Computed values

According to r2SCAN on r2SCAN+rVV10 geometries, an isolated slab with 8 metal-atom layers built from bulk P42/nmc HfO<sub>2</sub> in the (100) orientation (indexed in a 3.6 × 3.6 × 5.2 Å basis, double-sided H<sub>2</sub>O adsorption, 5 per side per 37 Å² cell) (remark: the same calculation in r2SCAN+rVV10 missed its lab check; it may have no barrier to the lower form; rough, as the bare film leaves this phase; only metastable) has an average adsorption energy E<sub>ads</sub> per H<sub>2</sub>O molecule, referenced to the clean slab (negative if favourable) of -0.993 eV.

At the rev-vdW-DF2 level, CN on Rh(211) (periodic surface cell of 1.07 square nanometres) shows an electron work function at a surface coverage of 0.9 nm⁻² of 5.29 eV, a mean Bader partial charge summed over each adsorbate, at 0.9 adsorbates per square nanometer of -0.72 e, an electron work function at a surface coverage of 2.8 nm⁻² of 5.56 eV, a mean Bader partial charge summed over each adsorbate, at 2.8 adsorbates per square nanometer of -0.71 e, an electron work function at a surface coverage of 3.7 nm⁻² of 5.67 eV and a mean Bader partial charge summed over each adsorbate, at 3.7 adsorbates per square nanometer of -0.68 e.

At the rev-vdW-DF2//r2SCAN+rVV10 level, the reaction N-H* + Ti(NMe2)4 → N-Ti(NMe2)3* + HNMe2 (first ligand exchange) on β-Si<sub>3</sub>N<sub>4</sub> (0001) surface with NH<sub>2</sub> and NH densities of 6.0 and 6.0 nm⁻², respectively (1.50 nm² simulation cell) (remark: not checked against measurements) shows an E<sub>ads</sub> of the unreacted molecule (negative = bound) of -0.71 eV, an energy of the separated products relative to the separated reactants of -0.18 eV, a reaction energy from separated reactants to separated products, best site found of -0.20 eV and a product-complex energy relative to the separated reactants (products adsorbed, not yet desorbed) of 0.13 eV.

According to LAK on r2SCAN geometries, an O atom (bonded to 2 In and 1 Ga; 2.60 Å from the defect) at interstitial H (charge -1; as a hydroxyl; nearest metals In at 2.6 Å, Zn at 2.7 Å, In at 2.7 Å, Ga at 3.0 Å and Ga at 3.1 Å) in InGaZnO<sub>4</sub> in a low-density amorphous state at 4.75 g/cm³ (remark: such values missed their lab check; a learned potential made the glass; metals trap two of the electrons, and in HSE06 such forms are almost never as stable as charge +1) has a ¹⁷O C_Q of 5.28 MHz.

According to optB88-vdW//r2SCAN+rVV10, the reaction MoO2(acac)2 → MoO(acac)2* + O* (MoO2(acac)2 = bis(acetylacetonato)dioxomolybdenum) at a full inhibitor layer of butanethiol (bound by BuSH → C4H9S* + ½ H2; 5.9 per nm²), less one molecule per cell, on clean (110) facet of Mo (1.54 nm² periodic slab model) (remark: not checked against measurements; the inhibitors move aside, over an unknown barrier) has an adsorbed-product state energy with respect to the isolated reactants of -1.09 eV.

At the r2SCAN with semicore states level, an O atom (bonded to 1 Ga and 3 Zn at 1.87 to 2.04 Å) in amorphous 1:1:4 indium-gallium-zinc oxide (quenched structure 1, no defects) (remark: such values missed their lab check; a learned potential made the glass; the sign means little, as η is near 1) shows a ¹⁷O C_Q of 1.61 MHz.

At the r2SCAN + T-matrix and Boltzmann transport level, Te incorporated on the C sublattice (Te<sub>C</sub>) in 3C-carborundum (defects of charge +2, ignoring scattering from mobile carriers) (remark: this method missed its lab check on dopants that give free carriers; the defect's scattering is probably a little low; may not be converged in the phonon mesh; rough, as it's largely extrapolated to long waves) shows a lattice thermal conductivity κ<sub>L</sub> (300 K, 1e21 defects/cm³) of 55.7 W/m·K.

At the rev-vdW-DF2//r2SCAN+rVV10 level, the reaction SiMe3(NMe2) → SiMe3* + NMe2* (dissociative adsorption) on bare RuO<sub>2</sub> film surface, (110) orientation (1.18 nm² simulation cell) (remark: not checked against measurements; its electronic state is in doubt; r2SCAN+rVV10's magnetism here may be an artefact) shows an E<sub>ads</sub> of the unreacted molecule (negative = bound) of -1.63 eV and a reaction energy relative to the separated reactants of -2.96 eV.

According to r2SCAN ΔSCF on r2SCAN+rVV10 geometries, a surface O atom (bonded to 2 H and Zr; donating an H bond to Br; 1.0 Å above the adsorbate-free surface's top heavy atom) beside reacted HBr (split into Br (on Zr) and H (on O)) on surface-hydroxylated m-ZrO<sub>2</sub>(-111) (4.5 OH_br/nm²) (θ = 0.75 nm⁻²) (remark: its lab check passed, but had no case like this; other products may be lower) has an O 1s BE (vs. E<sub>vac</sub> of the adsorbate-free surface, one-point calibration to experiment) of 538.37 eV, an O 1s relative binding energy (substrate line set to zero) of 3.71 eV, an O 1s initial-state shift vs. the substrate line of 1.78 eV and a final-state component of the O 1s CLS (referenced to the substrate line) of 1.93 eV.

At the r²SCAN level, substitutional Cl at the O site in orthorhombic Hf<sub>0.5</sub>Zr<sub>0.5</sub>O<sub>2</sub> between TiN(111) electrodes with an excess of 5.6 O per nm² (in Hf<sub>0.5</sub>Zr<sub>0.5</sub>O<sub>2</sub> (orthorhombic), d = 7.3 Å from the outer electrode plane at interface 1, bonded neighbors 2 Hf + 1 Zr, 6.3x10^13 cm^-2) (remark: one site in one model; the oxide holds a little charge at the Fermi level) shows a charge state at the electrode Fermi level of -1 e.

According to dielectric-dependent range-separated hybrid r2SCAN, B_S in free-standing monolayer 2H-MoS<sub>2</sub> has a lowest-energy charge state for a mid-gap Fermi level of -1 e, a maximum stable defect charge q<sub>max</sub> of 1 e and a lowest accessible stable charge state q of -1 e.

At the r²SCAN level, a Ga atom (neighbours O at 1.84, 1.85, 1.88 and 1.89 Å; nearest metal Ga at 3.14 Å; 4.55 Å from the defect) at an O vacancy (charge +1; the missing O was bonded to 1 In and 1 Ga; nearest metals Ga at 1.9 Å, In at 1.9 Å, Ga at 2.7 Å, Zn at 3.0 Å and Ga at 3.6 Å) in amorphous 1:4:1 indium-gallium-zinc oxide (remark: a learned potential made the glass; this form is never the stable one in HSE06) shows a spin-up minus spin-down s-electron count in the atomic PAW sphere of 0.002 electrons, a p-orbital spin population in the atom's PAW sphere of 0.002 electrons and a n<sub>d</sub>↑ − n<sub>d</sub>↓ in the atom's PAW sphere of 0.001 electrons.

According to r2SCAN+rVV10//rev-vdW-DF2, the reaction 3 Pt(CH2CHCH2)2(g) + SiH2Cl2(g) → Pt3Si(s) + 3 CH3CHCH2(g) + 3/2 C2H4(g) + 3 C2H2(g) + 2 HCl(g) (remark: this method missed its lab check, putting depositions too far uphill) has a reaction energy (electronic) of 2.42 eV, a free energy of reaction, ΔG<sub>r</sub>, at 200 °C and a partial pressure of 1 bar for each gas of -2.20 eV, a free energy of reaction, ΔG<sub>r</sub>, at 300 °C and a partial pressure of 1 bar for each gas of -3.09 eV and a free energy of reaction, ΔG<sub>r</sub>, at 400 °C and a partial pressure of 1 bar for each gas of -3.97 eV.

According to harmonic transition-state theory on rev-vdW-DF2, HF* + * → F* + H* on Ir(211), with * a surface site (remark: this method missed its lab check on barriers) has a log10 of the rate constant of the forward reaction in s⁻¹ at 200 °C of 10.0, a log10 of the rate constant of the forward reaction in s⁻¹ at 300 °C of 10.3, a log10 of the rate constant of the forward reaction in s⁻¹ at 400 °C of 10.6, a base-10 logarithm of the per-site reverse rate constant in s⁻¹ at 300 °C and unit coverages of 3.6 and a log10 γ at 300 °C, γ = reaction probability per gas-surface collision of -1.4.

At the HSE06 ΔSCF on r2SCAN+rVV10 geometries level, a surface N atom (bonded to 2 H, and to C of the adsorbate; donating an H bond to N; 0.9 Å above the adsorbate-free surface's top heavy atom) beside reacted CO (turned into CH2NO (with NH2 from the slab, on Si)) on Si(100)-(2×1) with every dimer capped by one NH<sub>2</sub> and one H, the NH<sub>2</sub> groups aligned on one side of the row (θ = 0.85 nm⁻²) (remark: other products may be lower) shows a N 1s BE (vs. E<sub>vac</sub> of the adsorbate-free surface, one-point calibration to experiment) of 403.56 eV.

At the HSE06 on r2SCAN geometries level, an In atom (bonded to 5 O; to 6 O without the defect; 2.85 Å from the defect) at interstitial H (charge -1; as a hydroxyl; nearest metals In at 2.5 Å, Zn at 2.5 Å, In at 2.9 Å, Zn at 3.0 Å and In at 3.2 Å) in amorphous 2:2:1 indium-gallium-zinc oxide (remark: such values missed their lab check, which had only other elements; a learned potential made the glass; metals trap two of the electrons, and in HSE06 such forms are almost never as stable as charge +1; includes a lasting rearrangement of the glass) shows a C_Q(¹¹⁵In) of -145 MHz.

At the r²SCAN level, Ru [P63/mmc] (in compression along [2-1-10], other stresses relaxed) shows an ε<sub>trans</sub> (⊥ load, ⊥ [0001]) at ε<sub>axial</sub> = −0.8% of 0.2 %, an ε<sub>trans</sub> (⊥ load, ⊥ [0001]) at ε<sub>axial</sub> = −2% of 0.5 %, an ε<sub>trans</sub> (⊥ load, ⊥ [0001]) at ε<sub>axial</sub> = −4% of 1.1 %, an ε<sub>trans</sub> (⊥ load, ⊥ [0001]) at ε<sub>axial</sub> = −6% of 1.7 %, an ε<sub>trans</sub> (⊥ load, ⊥ [0001]) at ε<sub>axial</sub> = −8% of 2.4 % and an ε<sub>trans</sub> (⊥ load, ⊥ [0001]) at ε<sub>axial</sub> = −10% of 3.1 %.

At the r²SCAN level, B diffusing interstitially in aluminium nitride (AlN) (path: the lowest for long-range travel within one plane, charge +3) (remark: not checked against measurements) shows a lowest eigenvalue of the saddle-point elastic dipole tensor relative to the orientation-averaged ground state (positive for lattice expansion) of -6.5 eV, a second-largest eigenvalue of the migration dipole tensor P<sub>sad</sub> − ⟨P<sub>gs</sub>⟩, ground state averaged over its orientations, positive sign for dilation of 0.8 eV and a ΔP<sub>max</sub>, largest principal elastic dipole of the transition state after subtracting the orientation-averaged ground-state dipole (positive for dilatation of the crystal) of 12.0 eV.

According to r2SCAN-D4//PBE0-D3(BJ), the gas-phase reaction HfCl(OiPr)3 → HfCl(OiPr)2 + OiPr (remark: not checked against measurements) has a BDE_298 of 481.8 kJ mol⁻¹.

According to PBEsol ΔSCF on HSE06 geometries, the mean line of the regular Si atoms inside the amorphous SiO2 in a stack of (001)Si/SiO<sub>2</sub> structure at 1.5% equibiaxial compressive strain (remark: one small model of the interface; the frozen core made Si's shifts 12% too large in test molecules; includes this model's interface dipole) has a Si 2p chemical shift from the average binding energy in the bulk-like region of the elemental Si of 3.92 eV.

According to HSE06, a Si atom (bonded to 4 O at 1.59 to 1.63 Å; 2.4 Å into the amorphous SiO2 from the Si/SiO2 interface at the channel's upper face) in a stack of HfO<sub>2</sub>/SiO<sub>2</sub>/Si(110) (remark: one small model of the interface) has an IAO atomic charge of silicon in the electronic ground state of 1.81 e.

According to transition-state theory on rev-vdW-DF2//r2SCAN+rVV10, the reaction PH3 → PH2* + H* (opening one of the surface's Si-Ge bonds) on H-terminated Si<sub>0.5</sub>Ge<sub>0.5</sub>(100)-(2×1) (one H per dimer atom) (10 Pa gas pressure, 1.22 nm² cell) (remark: this method missed its lab check on sticking probabilities; one random arrangement of the alloy; the product can fall back, so it assumes a further step that takes 1 s) has a base-10 logarithm of the per-site net rate in s⁻¹ at 150 °C, assuming no competing reactions of -14.8, a base-10 logarithm of the per-site net rate in s⁻¹ at 250 °C, assuming no competing reactions of -11.8, a base-10 logarithm of the per-site net rate in s⁻¹ at 350 °C, assuming no competing reactions of -10.0 and a base-10 logarithm of the per-site net rate in s⁻¹ at 450 °C, assuming no competing reactions of -9.9.

According to BEEF-vdW on rescaled rev-vdW-DF2 geometries, a single O dopant replacing a host atom 4.6 Å under the Pt(111) surface (structural relaxation displaces oxygen from the site) (remark: the same calculation in rev-vdW-DF2 missed its lab check on pure metals) has a formation energy of substitutional O on the Pt site relative to H<sub>2</sub>O(g) − H<sub>2</sub>(g) and Pt(s) of 3.45 eV.

According to PBEsol (partly with r2SCAN force constants) + T-matrix and Boltzmann transport, Au incorporated on the Mg sublattice (Au<sub>Mg</sub>) in magnesium monoxide (MgO) (-1 charge state, 1 × 10²⁰ defects per cm³, excluding phonon scattering by free carriers) (remark: the same calculation in r2SCAN missed its lab check on dopants that give free carriers; the defect's scattering is probably a little low; may not be converged in the phonon mesh) has a κ<sub>lat</sub> at 300 K with boundary scattering (L = 20 nm) of 16.6 W/m·K, a κ<sub>lat</sub> at 300 K with boundary scattering (L = 100 nm) of 25.4 W/m·K and a κ<sub>lat</sub> at 300 K with boundary scattering (L = 1000 nm) of 31.8 W/m·K.

According to r2SCAN on r2SCAN+rVV10 geometries, one Kr atom in amorphous SiO<sub>2</sub> network (at one cell's limiting aperture, a ring window of 8 Si and 8 O atoms, centered 2.05 Å from the closest atom of the undeformed glass, nearest contact Kr–O 2.69 Å) (remark: not checked against measurements; a learned potential made the glass) has an overall permeation barrier along the optimal minimum-energy path (MEP) through the glass, referenced to the isolated gas species of 1.90 eV and an activation energy for diffusion, from the most stable site to the top of the easiest path through the glass of 1.96 eV.

According to ωB97X-D3(BJ), gaseous SnH2I2 (name: dihydridodiiodotin) has a net atomic charge of tin in the Hirshfeld scheme of 0.36 e, a Hirshfeld charge q(H) per atom of -0.06 e and a Hirshfeld charge q(I) per atom of -0.12 e.

According to rev-vdW-DF2, Cu in place of one Ni atom 4.2 Å below the Al/Ni-terminated NiAl(110) surface has a vertical position of Cu above the clean surface's outermost atoms of -4.15 angstrom, a distance of Cu from the ideal lattice position of 0.01 angstrom, a nearest-neighbor Cu–Al distance of 2.52 angstrom, a nearest-neighbor Cu–Ni distance of 2.85 angstrom, an atoms-in-molecules (AIM) charge of copper of -1.28 e and a Δr<sub>max</sub> (host atoms) of 0.05 angstrom.

According to LDA on r2SCAN+rVV10 geometries, the NbN/o-Hf<sub>0.5</sub>Zr<sub>0.5</sub>O<sub>2</sub>/NbN stack in short circuit ((001)-oriented Pca2_1 film, N-terminated (111) electrodes) (d = 8 cation planes, ordered cation sublattice, B1-phase NbN strained to be commensurate with the film, one domain, abrupt junctions, P referred to the cubic fluorite parent phase) (remark: not checked against measurements; an electrode reconstructed) has a normal component of the electric field within the film (negative if directed against the polarisation) of 7.2 MV/cm.

According to r²SCAN, polar orthorhombic (Pca21) HfO<sub>2</sub> with Sr on 3.12% of the cation sites and compensating vacancies on 1.56% of the O sites (Hf<sub>31</sub>SrO<sub>63</sub> SQS (one configuration), (001) film, in-plane strain +1% biaxial, single domain, long axis labelled 1, polarization axis labelled 3 with its sense taken from the fluorite parent) (remark: not checked against measurements) has an effective piezoelectric coefficient d<sub>33</sub>,f of a clamped film along the film normal of -4.40 pm/V.

At the LDA level, polar orthorhombic (Pca21) HfO2 with uncompensated vacancies on 3.12% of the O sites ((111) film at +2% biaxial strain, Hf32O62 cell) (remark: not checked against measurements) shows a direction-averaged clamped-strain static permittivity of 23.3, an ε<sub>zz</sub>^S (static, z along the film normal) of 21.8, a mean high-frequency relative permittivity of 5.59, an ε<sub>a</sub> at fixed strain (static, long axis) of 20.7, a strain-clamped static dielectric constant ε<sub>bb</sub> of 25.9 and a κ along the polar axis c (static, fixed strain) of 23.5.

At the r2SCAN+rVV10 level, MeOH adsorbed on hydroxylated hexagonal La2O3(0001), with 10.0 OH per nm² (coverage 0.83 per nm², intact) (remark: one of several forms of this termination; the surface is metastable, as it has a lower form; a bond of the surface opens) shows an E<sub>def</sub>(surface) of 0.24 eV, an adsorbate contribution to the deformation energy of 0.11 eV, an interaction term of the adsorption energy, with adsorbate and surface in their deformed geometries of -1.44 eV, an E<sub>ads</sub>,nl (nonlocal dispersion part of the adsorption energy) of -0.23 eV, a ZPE change on adsorption of 0.05 eV and a maximum harmonic frequency of the adsorbate of 3066 1/cm.

According to r2SCAN+rVV10//rev-vdW-DF2, the process MoO<sub>2</sub>(NH<sub>2</sub>)Cl<sub>2</sub>(a) → MoO<sub>2</sub>(HCl)(NH)Cl(a) on a β-Mo<sub>2</sub>N(001) slab terminated by Mo/N (remark: the same calculation in rev-vdW-DF2 missed its lab check) has an energy barrier for the surface reaction from the adsorbed initial state of 1.54 eV.